We ran PBE+D3(BJ) on a sheet of BP and found that its softest optical mode frequency at q = 0 (negative if unstable) is 297.7 1/cm.

When LaO6Sc2Y (space group P-3m1, No. 164) is calculated with MACE-MPA-0 (machine-learned potential), the softest optical mode frequency at q = 0 (negative if unstable) is 81.02 1/cm.